Computed values

crystal; symmetry; system; method; effective mass of electrons [m0]
C3H20N4O10; Fmm2, #42; at a pressure of 4 GPa; vdW-DF3-opt2; 0.68